Relaxed structures from a DFT study of Si on As's site at the Ga core of the perfect 60° dislocation in GaAs (F-43m)

They can include metastable forms and reference structures, such as a clean host or a free molecule. Learned potentials proposed many of the starting structures, and made any amorphous part.

The defect in the dipole's cell (As287Ga288Si), relaxed in r2SCAN:
576
Lattice="18.9511 -19.7375 -0.8986 22.6495 19.7375 0.508 0 0 16.0337" pbc="T T T"
As 24.83 -0.436 -0.228
As 23.022 -3.705 0.01
Ga 18.339 -2.878 -0.005
Ga 25.339 -2.88 0.011
Ga 23.188 -6.17 0.14
As 16.099 -3.751 0.083
As 20.642 -16.86 0.21
Ga 23.022 -16.023 0.206
As 23.19 -13.557 0.236
As 25.611 -10.272 0.23
Ga 20.931 -9.451 0.222
As 20.878 -6.989 0.162
As 27.981 -6.914 0.204
Ga 16.27 -6.192 0.222
Si 30.34 -3.423 0.202
Ga 16.117 -16.039 0.268
As 16.276 -13.583 0.328
Ga 25.554 -12.76 0.251
Ga 18.579 -12.741 0.266
As 18.626 -10.284 0.267
Ga 27.955 -9.421 0.269
Ga 30.314 -5.895 0.266
Ga 14.071 -9.48 0.386
As 14.013 -7.057 0.389
Ga 11.645 -3.014 0.413
As 11.137 -0.641 0.383
As 11.786 -10.289 0.513
Ga 32.753 -2.76 0.486
Ga 9.476 -6.367 0.621
As 7.163 -7.048 0.726
As 9.471 -3.985 0.747
As 40.422 -0.436 0.664
As 33.51 -0.343 0.739
Ga 35.895 0.438 0.695
As 36.459 2.863 0.839
Ga 5.169 -2.853 0.877
Ga 1.191 0.441 1.048
Ga 32.138 3.966 1.008
Ga 34.444 7.042 0.962
As 5.707 -0.437 1.073
Ga 8.132 0.336 1.068
As 8.821 2.747 1.138
As 29.903 3.106 1.148
As 32.131 6.356 1.064
Ga 27.563 7.075 1.242
Ga 29.815 10.281 1.165
Ga 11.358 3.459 1.266
As 11.316 6.007 1.25
Ga 13.653 6.931 1.327
As 13.657 9.448 1.276
As 27.523 9.496 1.259
Ga 16 10.279 1.349
Ga 25.33 13.59 1.34
Ga 25.449 3.743 1.416
As 18.406 6.153 1.409
As 25.313 6.189 1.355
Ga 20.712 6.983 1.405
As 20.669 9.445 1.377
Ga 22.972 10.282 1.352
As 23.027 12.74 1.38
As 16.059 12.764 1.354
Ga 18.416 13.559 1.396
As 25.503 16.043 1.421
As 14.446 -0.539 1.545
As 16.254 2.836 1.464
As 23.213 2.858 1.508
Ga 18.558 3.687 1.494
As 18.616 16.024 1.457
Ga 20.986 16.862 1.465
Ga 16.678 0.388 1.668
Ga 23.629 0.417 1.731
As 21.367 -0.44 1.751
As 28.259 -0.36 1.783
As 19.521 -3.714 2.021
Ga 21.802 -2.882 1.983
As 26.612 -3.646 2.069
Ga 14.933 -2.924 2.069
Ga 28.981 -2.788 2.068
Ga 30.262 0.889 2.065
Ga 19.532 -16.023 2.222
Ga 22.04 -12.732 2.24
As 22.096 -10.266 2.229
Ga 24.428 -9.448 2.222
As 17.423 -7.011 2.227
As 24.396 -6.973 2.159
Ga 19.703 -6.17 2.157
Ga 26.728 -6.127 2.173
As 17.197 -16.886 2.26
As 19.71 -13.564 2.263
Ga 15.181 -12.731 2.346
As 29.122 -10.312 2.291
Ga 17.486 -9.459 2.276
As 31.475 -6.886 2.292
As 15.201 -10.295 2.376
Ga 12.872 -6.263 2.411
As 12.749 -3.85 2.397
Ga 10.64 -9.521 2.54
Ga 33.845 -6.11 2.454
As 34.004 -3.625 2.479
As 10.615 -7.122 2.599
Ga 36.429 -2.869 2.566
As 36.966 -0.435 2.686
Ga 39.342 0.416 2.677
Ga 6.074 -6.205 2.754
Ga 8.461 -3.09 2.792
Ga 32.573 0.718 2.77
As 6.159 -3.774 2.857
Ga 35.458 3.785 2.861
As 35.54 6.209 2.946
As 2.268 -0.413 3.046
As 33.169 3.078 2.982
As 9.047 -0.724 3.095
Ga 4.646 0.439 3.075
As 5.203 2.866 3.107
Ga 7.652 3.626 3.137
Ga 30.997 7.115 3.09
As 30.965 9.517 3.148
Ga 28.763 3.901 3.168
As 7.761 6.116 3.161
As 28.718 6.31 3.23
Ga 10.141 6.901 3.233
As 12.668 2.709 3.309
As 24.112 9.458 3.349
Ga 12.492 10.335 3.26
Ga 26.394 10.306 3.279
As 26.426 12.743 3.328
Ga 13.146 0.241 3.428
As 26.595 2.919 3.43
Ga 14.99 3.64 3.424
As 14.879 6.124 3.355
As 21.883 6.159 3.414
Ga 17.207 6.969 3.399
Ga 24.162 7.008 3.364
As 17.179 9.446 3.361
Ga 19.507 10.266 3.38
As 19.57 12.732 3.397
Ga 21.897 13.566 3.393
Ga 24.429 16.891 3.44
As 19.767 2.857 3.523
Ga 22.044 3.702 3.496
As 22.096 16.025 3.459
As 17.9 -0.444 3.72
Ga 20.164 0.41 3.714
Ga 27.043 0.502 3.726
As 24.822 -0.433 3.783
As 23.015 -3.706 4.022
Ga 18.339 -2.878 4.003
Ga 25.325 -2.874 4.018
Ga 23.187 -6.17 4.146
As 16.099 -3.751 4.092
As 20.643 -16.859 4.219
Ga 23.023 -16.023 4.214
As 23.191 -13.556 4.244
As 25.611 -10.27 4.237
Ga 20.931 -9.451 4.23
As 20.878 -6.99 4.17
As 27.966 -6.914 4.209
Ga 16.27 -6.192 4.23
As 30.339 -3.434 4.2
Ga 16.117 -16.039 4.276
As 16.275 -13.583 4.337
Ga 25.556 -12.76 4.259
Ga 18.579 -12.741 4.274
As 18.625 -10.284 4.276
Ga 27.959 -9.43 4.275
Ga 30.316 -5.986 4.273
Ga 14.07 -9.481 4.394
As 14.013 -7.057 4.398
Ga 11.645 -3.014 4.421
As 11.137 -0.641 4.392
As 11.786 -10.289 4.522
Ga 32.87 -2.758 4.492
Ga 9.476 -6.367 4.63
As 7.163 -7.048 4.734
As 40.424 -0.436 4.672
As 33.497 -0.327 4.741
Ga 35.902 0.436 4.699
As 9.471 -3.985 4.755
As 36.457 2.863 4.847
Ga 5.169 -2.853 4.886
Ga 32.139 3.965 5.015
Ga 34.444 7.042 4.97
As 5.707 -0.437 5.082
Ga 8.132 0.336 5.076
Ga 1.193 0.442 5.056
As 8.821 2.747 5.146
As 32.131 6.355 5.072
As 29.902 3.108 5.157
Ga 29.815 10.281 5.174
Ga 11.358 3.458 5.274
As 11.316 6.006 5.258
Ga 13.653 6.928 5.336
Ga 27.563 7.075 5.251
As 13.659 9.445 5.283
As 27.523 9.496 5.268
Ga 25.331 13.59 5.349
Ga 25.448 3.745 5.427
As 18.406 6.152 5.417
As 25.313 6.19 5.366
Ga 20.712 6.982 5.413
As 20.669 9.444 5.385
Ga 16.002 10.275 5.357
Ga 22.973 10.282 5.36
As 23.028 12.74 5.388
As 16.064 12.762 5.359
Ga 18.421 13.558 5.405
As 25.503 16.043 5.429
As 16.254 2.835 5.472
As 23.212 2.859 5.517
Ga 18.557 3.687 5.502
As 18.619 16.023 5.462
Ga 20.989 16.863 5.473
As 14.446 -0.54 5.554
Ga 16.677 0.388 5.677
Ga 23.625 0.418 5.744
As 21.364 -0.439 5.761
As 28.273 -0.364 5.782
As 19.519 -3.714 6.031
Ga 21.798 -2.882 5.995
As 26.61 -3.655 6.071
Ga 14.933 -2.924 6.077
Ga 28.965 -2.781 6.131
Ga 30.267 0.897 6.074
Ga 19.533 -16.023 6.23
Ga 22.041 -12.732 6.249
As 22.096 -10.266 6.237
Ga 24.428 -9.45 6.231
As 17.423 -7.012 6.235
As 24.394 -6.974 6.168
Ga 19.703 -6.17 6.166
Ga 26.726 -6.135 6.19
As 17.197 -16.884 6.268
As 19.71 -13.564 6.272
As 29.121 -10.315 6.3
Ga 17.486 -9.459 6.284
As 31.48 -6.889 6.315
Ga 15.181 -12.731 6.354
As 15.201 -10.295 6.384
Ga 12.872 -6.263 6.419
As 12.748 -3.851 6.405
Ga 10.64 -9.521 6.548
Ga 33.857 -6.123 6.461
As 34.017 -3.638 6.511
As 10.615 -7.122 6.607
Ga 36.448 -2.867 6.575
As 36.966 -0.433 6.694
Ga 39.345 0.418 6.685
Ga 6.074 -6.205 6.763
Ga 8.461 -3.09 6.801
Ga 32.572 0.722 6.788
As 6.159 -3.774 6.865
Ga 35.46 3.786 6.869
As 33.169 3.081 6.99
As 35.539 6.209 6.954
As 9.047 -0.724 7.103
As 2.268 -0.413 7.055
Ga 4.646 0.439 7.084
As 5.203 2.866 7.115
Ga 7.652 3.625 7.145
Ga 30.997 7.114 7.099
Ga 28.763 3.901 7.179
As 7.761 6.116 7.169
As 28.718 6.31 7.238
Ga 10.141 6.896 7.241
As 30.965 9.516 7.156
As 12.668 2.708 7.317
Ga 12.492 10.322 7.267
Ga 26.394 10.306 7.288
As 26.426 12.743 7.337
Ga 13.147 0.24 7.436
As 26.599 2.91 7.436
Ga 14.99 3.638 7.433
As 14.88 6.122 7.364
As 21.883 6.159 7.423
Ga 17.207 6.967 7.407
Ga 24.161 7.008 7.373
As 17.181 9.444 7.37
As 24.113 9.458 7.357
Ga 19.508 10.264 7.389
As 19.573 12.73 7.406
Ga 21.899 13.566 7.402
Ga 24.43 16.891 7.448
As 19.767 2.857 7.532
Ga 22.043 3.702 7.506
As 22.097 16.025 7.468
As 17.899 -0.444 7.729
Ga 20.162 0.41 7.724
Ga 27.052 0.49 7.739
As 24.827 -0.435 7.791
As 23.02 -3.706 8.029
Ga 18.338 -2.878 8.013
Ga 25.333 -2.874 8.034
As 16.098 -3.751 8.101
As 20.642 -16.859 8.227
Ga 23.023 -16.023 8.223
As 25.61 -10.271 8.247
Ga 20.931 -9.451 8.239
As 20.878 -6.989 8.179
As 27.963 -6.918 8.223
Ga 16.27 -6.193 8.239
Ga 23.188 -6.171 8.157
As 30.34 -3.438 8.211
Ga 16.118 -16.038 8.284
As 16.276 -13.582 8.345
As 23.19 -13.556 8.253
Ga 25.556 -12.761 8.268
Ga 18.58 -12.741 8.283
As 18.626 -10.284 8.284
Ga 27.959 -9.435 8.287
Ga 30.309 -5.993 8.29
Ga 14.07 -9.481 8.403
As 14.013 -7.058 8.406
Ga 11.645 -3.015 8.43
As 11.137 -0.641 8.4
As 11.786 -10.289 8.53
Ga 32.877 -2.749 8.51
Ga 9.475 -6.367 8.638
As 7.162 -7.049 8.743
As 40.423 -0.435 8.682
Ga 35.906 0.438 8.711
As 9.471 -3.985 8.763
As 33.499 -0.322 8.754
Ga 5.17 -2.854 8.894
As 36.457 2.865 8.856
Ga 32.138 3.966 9.026
Ga 34.444 7.042 8.979
As 5.707 -0.437 9.09
Ga 8.132 0.335 9.085
Ga 1.193 0.442 9.065
As 32.131 6.355 9.08
As 8.821 2.747 9.155
As 29.902 3.109 9.167
Ga 29.815 10.281 9.182
Ga 11.358 3.456 9.283
As 11.316 6.005 9.267
Ga 13.654 6.925 9.344
Ga 27.563 7.074 9.26
As 13.659 9.444 9.293
As 27.523 9.495 9.276
Ga 25.451 3.74 9.435
As 18.406 6.152 9.426
As 25.314 6.187 9.373
Ga 20.712 6.982 9.422
As 20.67 9.444 9.393
Ga 16.004 10.271 9.366
Ga 22.973 10.282 9.369
As 23.029 12.74 9.397
As 16.066 12.758 9.371
Ga 18.424 13.556 9.413
Ga 25.332 13.59 9.357
As 25.504 16.043 9.437
As 16.254 2.834 9.481
As 23.213 2.857 9.525
Ga 18.557 3.686 9.511
As 18.622 16.022 9.475
Ga 20.993 16.863 9.482
As 14.445 -0.54 9.562
Ga 16.677 0.387 9.686
As 21.367 -0.44 9.768
As 28.273 -0.364 9.797
Ga 23.628 0.416 9.755
As 19.521 -3.714 10.039
Ga 21.802 -2.882 10.004
As 26.612 -3.655 10.084
Ga 14.932 -2.924 10.086
Ga 30.267 0.898 10.086
Ga 19.532 -16.023 10.239
As 22.096 -10.266 10.246
Ga 24.428 -9.449 10.242
As 17.423 -7.011 10.244
As 24.394 -6.974 10.178
Ga 19.703 -6.17 10.175
Ga 26.726 -6.135 10.207
Ga 28.967 -2.78 10.152
As 17.197 -16.885 10.277
As 19.71 -13.564 10.28
Ga 22.041 -12.732 10.258
As 29.121 -10.315 10.312
Ga 17.486 -9.459 10.293
As 31.479 -6.888 10.328
Ga 15.181 -12.731 10.363
As 15.201 -10.295 10.393
Ga 12.872 -6.263 10.428
As 12.748 -3.851 10.414
Ga 33.856 -6.124 10.471
As 34.016 -3.639 10.524
Ga 10.64 -9.521 10.557
As 10.615 -7.122 10.616
Ga 36.447 -2.867 10.586
As 36.964 -0.433 10.706
Ga 39.344 0.417 10.695
Ga 6.074 -6.206 10.771
Ga 8.461 -3.091 10.809
Ga 32.569 0.723 10.806
As 6.159 -3.775 10.874
Ga 35.46 3.786 10.88
As 33.17 3.081 10.999
As 35.54 6.21 10.963
As 9.047 -0.724 11.112
As 2.268 -0.413 11.063
Ga 4.646 0.439 11.092
As 5.203 2.866 11.124
Ga 30.997 7.114 11.108
Ga 7.652 3.625 11.154
Ga 28.764 3.901 11.191
As 7.761 6.116 11.178
As 28.718 6.31 11.247
As 30.965 9.516 11.164
As 12.668 2.708 11.326
Ga 10.141 6.896 11.251
Ga 12.492 10.322 11.276
Ga 26.394 10.306 11.296
As 26.426 12.743 11.346
Ga 13.146 0.24 11.445
As 26.599 2.91 11.445
Ga 14.99 3.638 11.441
As 14.88 6.121 11.372
As 21.883 6.159 11.431
Ga 17.207 6.967 11.416
Ga 24.162 7.006 11.38
As 17.181 9.443 11.379
As 24.113 9.457 11.365
Ga 19.509 10.264 11.397
As 19.573 12.73 11.415
Ga 21.9 13.565 11.411
As 19.768 2.857 11.54
Ga 22.044 3.701 11.514
As 22.098 16.024 11.477
Ga 24.431 16.891 11.456
As 17.9 -0.444 11.737
Ga 20.164 0.409 11.732
As 24.828 -0.435 11.799
Ga 27.054 0.493 11.76
As 23.021 -3.705 12.036
Ga 18.339 -2.878 12.02
As 16.099 -3.751 12.109
Ga 25.336 -2.876 12.054
As 20.642 -16.86 12.236
Ga 23.023 -16.023 12.232
Ga 20.931 -9.451 12.248
As 20.878 -6.989 12.187
As 27.964 -6.915 12.237
Ga 16.27 -6.192 12.247
Ga 23.188 -6.17 12.168
As 30.329 -3.432 12.224
Ga 16.117 -16.039 12.294
As 23.19 -13.556 12.262
Ga 25.555 -12.76 12.277
Ga 18.579 -12.741 12.291
As 18.625 -10.284 12.293
As 25.611 -10.271 12.256
Ga 27.959 -9.431 12.298
Ga 30.313 -5.986 12.307
As 16.275 -13.583 12.354
Ga 14.071 -9.48 12.411
As 14.013 -7.057 12.415
Ga 11.644 -3.015 12.438
As 11.137 -0.641 12.409
As 11.786 -10.289 12.539
Ga 32.868 -2.76 12.528
Ga 9.476 -6.367 12.647
As 40.423 -0.436 12.69
Ga 35.899 0.437 12.724
As 7.162 -7.049 12.751
As 9.471 -3.985 12.772
As 33.493 -0.327 12.768
Ga 5.169 -2.854 12.903
As 36.457 2.863 12.865
Ga 32.138 3.966 13.035
Ga 34.444 7.042 12.988
As 5.707 -0.438 13.099
Ga 8.132 0.335 13.093
Ga 1.192 0.441 13.073
As 32.131 6.356 13.089
As 8.821 2.746 13.164
As 29.905 3.103 13.175
Ga 29.815 10.281 13.191
Ga 11.358 3.457 13.291
As 11.316 6.005 13.276
Ga 27.563 7.075 13.269
As 13.659 9.443 13.301
As 27.523 9.496 13.285
Ga 25.45 3.741 13.443
As 18.406 6.152 13.434
As 25.314 6.188 13.381
Ga 13.653 6.926 13.351
Ga 20.712 6.982 13.43
As 20.669 9.444 13.402
Ga 16.002 10.274 13.374
Ga 22.973 10.282 13.377
As 23.028 12.74 13.406
As 16.065 12.76 13.381
Ga 18.422 13.557 13.421
Ga 25.331 13.59 13.366
As 25.504 16.043 13.447
As 16.254 2.835 13.489
As 23.213 2.857 13.533
Ga 18.558 3.686 13.519
As 18.622 16.022 13.484
Ga 20.991 16.862 13.49
As 14.446 -0.539 13.571
Ga 16.678 0.388 13.694
As 21.367 -0.44 13.776
As 28.273 -0.375 13.799
Ga 23.63 0.416 13.762
As 19.521 -3.714 14.047
Ga 21.802 -2.883 14.011
As 26.632 -3.644 14.086
Ga 14.933 -2.924 14.094
Ga 30.262 0.89 14.103
Ga 19.532 -16.023 14.247
As 24.396 -6.972 14.186
Ga 19.703 -6.17 14.183
Ga 26.727 -6.124 14.222
Ga 29.014 -2.782 14.234
As 17.197 -16.886 14.285
As 19.71 -13.564 14.289
Ga 22.04 -12.731 14.266
As 22.096 -10.266 14.254
As 29.121 -10.314 14.321
Ga 17.486 -9.459 14.301
Ga 24.428 -9.447 14.251
As 17.423 -7.011 14.252
As 31.474 -6.891 14.345
Ga 15.181 -12.731 14.372
As 15.201 -10.295 14.401
Ga 12.872 -6.263 14.436
As 12.748 -3.85 14.422
Ga 33.846 -6.112 14.476
As 34.01 -3.63 14.549
Ga 10.64 -9.521 14.565
As 10.615 -7.122 14.624
Ga 36.433 -2.87 14.591
As 36.965 -0.435 14.715
Ga 39.34 0.416 14.702
Ga 6.074 -6.206 14.78
Ga 8.461 -3.09 14.818
Ga 32.568 0.72 14.826
As 6.159 -3.775 14.882
Ga 35.459 3.786 14.889
As 33.17 3.081 15.008
As 35.54 6.21 14.971
As 9.047 -0.724 15.12
As 2.268 -0.413 15.072
Ga 4.646 0.439 15.101
As 5.202 2.866 15.132
Ga 30.997 7.114 15.116
Ga 7.652 3.625 15.162
Ga 28.764 3.901 15.195
As 7.76 6.116 15.187
As 30.965 9.517 15.173
As 12.668 2.709 15.334
As 28.718 6.31 15.255
Ga 10.14 6.899 15.259
Ga 12.492 10.33 15.281
Ga 26.394 10.306 15.304
Ga 14.99 3.64 15.45
As 14.879 6.124 15.381
As 21.883 6.159 15.44
Ga 17.207 6.969 15.424
Ga 24.162 7.007 15.388
As 17.179 9.445 15.388
As 24.113 9.457 15.374
Ga 19.507 10.265 15.406
As 19.571 12.731 15.424
As 26.426 12.743 15.354
Ga 21.898 13.566 15.419
Ga 13.146 0.24 15.453
As 19.768 2.857 15.549
As 26.598 2.912 15.452
Ga 22.044 3.702 15.521
As 22.096 16.025 15.486
Ga 24.429 16.891 15.465
As 17.9 -0.444 15.745
Ga 20.164 0.409 15.74
Ga 27.057 0.494 15.755
